Computed values

We ran LDA on r2SCAN geometries on the T2-type planar fault (I3) lying on (0001) in elemental silicon in P63/mmc, No. 194 (remark: not checked against measurements) and found that its fault energy per unit area is -74.5 mJ/m².
We ran LDA on r2SCAN geometries on the IDB*-type inversion domain boundary on the (10-10) plane of beryllia in P63mc, No. 186 (2% biaxial compressive strain in the plane) (remark: not checked against measurements) and found that its fault energy per unit area is 324 mJ/m².
When the coherent twin boundary through the anions on (111) in ScN in Fm-3m is calculated with LDA on r2SCAN geometries (remark: not checked against measurements), the fault energy per unit area is 1396 mJ/m².
When the coherent twin boundary on (10-12) in Ti in P63/mmc is calculated with RPBE on r2SCAN geometries (remark: not checked against measurements), the fault energy per unit area is 331 mJ/m².
We ran PBEsol on r2SCAN geometries on the extrinsic SF on (0001) in cadmium metal in P63/mmc, No. 194 (remark: not checked against measurements) and found that its fault energy per unit area is 108 mJ/m².
When the I2-type BSF on (0001) in zinc(II) oxide in P63mc, No. 186 (short supercell) is calculated with r2SCAN (remark: this method missed its lab check on alloys), the fault energy per unit area is 67.8 mJ/m².
When the antiphase domain boundary on (110) in AlIr in Pm-3m, No. 221 (fault vector 1/2[1-11], slid laterally off the ideal configuration) is calculated with PBEsol on r2SCAN geometries (remark: the same calculation in r2SCAN missed its lab check), the fault energy per unit area is 525 mJ/m².
We ran LDA on r2SCAN geometries on the intrinsic stacking fault on (111) in SiC in F-43m (under 2% tensile biaxial strain in the plane) (remark: not checked against measurements) and found that its fault energy per unit area is 22.4 mJ/m².
We ran RPBE on r2SCAN geometries on the (111) planar fault of intrinsic type in a random face-centered cubic Cu0.917Si0.083 alloy (neglecting segregation) (remark: the same calculation in r2SCAN missed its lab check) and found that its stacking fault energy (SFE) is -5.5 mJ/m².
We ran LDA on r2SCAN geometries on the coherent twin boundary on (111) in ZnSe in F-43m (a rotation twin, with 10×10²⁰ free holes per cm³) (remark: not checked against measurements) and found that its fault energy per unit area is 11.9 mJ/m².
We ran PBEsol on r2SCAN geometries on the (111) CTB in indium(III) arsenide in F-43m, No. 216 (rotation-type twin, free-carrier density 10×10²⁰ e⁻/cm³) (remark: not checked against measurements) and found that its fault energy per unit area is 23.9 mJ/m².
When the extrinsic stacking fault on (111) in Au in Fm-3m is calculated with LDA on r2SCAN geometries (remark: not checked against measurements), the fault energy per unit area is 34.0 mJ/m².
We ran HSE06 on r2SCAN geometries on the coherent twin boundary on (111) in Ge in Fd-3m (under 3% compressive strain along the plane's normal, counting the work against that constant stress) (remark: not checked against measurements) and found that its fault energy per unit area is 40.4 mJ/m².
When the inversion domain boundary of the type IDB* on (10-10) in GaN in P63mc is calculated with PBEsol on r2SCAN geometries (remark: not checked against measurements), the fault energy per unit area is 321 mJ/m².
When the (111) CTB in GaNi3 in Pm-3m, No. 221 is calculated with r2SCAN (remark: not checked against measurements), the fault energy per unit area is 30.8 mJ/m².
When the I2 stacking fault on (0001) in Zr in P63/mmc (under 3% compressive strain along the plane's normal, counting the work against that constant stress) is calculated with PBEsol on r2SCAN geometries (remark: not checked against measurements), the fault energy per unit area is 198 mJ/m².
We ran LDA on r2SCAN geometries on the shifted antiphase boundary on (110) in AlN in F-43m (after sliding sideways from the ideal structure) (remark: not checked against measurements) and found that its fault energy per unit area is 1178 mJ/m².
When the antiphase domain boundary on (110) in gallium(III) arsenide in F-43m, No. 216 (after a lateral shift from the ideal structure, 2% in-plane biaxial compressive strain) is calculated with r2SCAN (remark: not checked against measurements), the fault energy per unit area is 520 mJ/m².
When the antiphase domain boundary on (110) in indium(III) antimonide in F-43m, No. 216 (with an in-plane translation away from the ideal structure) is calculated with HSE06 on r2SCAN geometries (remark: not checked against measurements; the cell has little or no gap), the fault energy per unit area is 227 mJ/m².
We ran RPBE on r2SCAN geometries on the intrinsic stacking fault on (111) in a random fcc Cu0.5Pt0.5 alloy (without segregation) (remark: the same calculation in r2SCAN missed its lab check) and found that its stacking fault energy (SFE) is 124 mJ/m².
We ran LDA on r2SCAN geometries on the (112) CTB in vanadium metal in Im-3m, No. 229 (offset in-plane from the ideal structure, biaxially tensile-strained by 2% parallel to the plane) (remark: not checked against measurements) and found that its fault energy per unit area is 232 mJ/m².
We ran LDA on r2SCAN geometries on the (111) intrinsic stacking fault in gallium(III) phosphide in F-43m, No. 216 (p-type, carrier concentration 2×10²⁰ cm⁻³) (remark: not checked against measurements) and found that its fault energy per unit area is 40.3 mJ/m².
When the intrinsic stacking fault on (111) in a random diamond-cubic Si0.75Ge0.25 alloy (neglecting segregation) is calculated with r2SCAN (remark: this method missed its lab check), the stacking fault energy (SFE) is 57.6 mJ/m².
We ran LDA on r2SCAN geometries on the I2-type BSF on (0001) in ruthenium metal in P63/mmc, No. 194 (normal strain of −3% across the plane (negative = compressive), σ_⊥ held at the resulting value and its work included) (remark: not checked against measurements) and found that its fault energy per unit area is 837 mJ/m².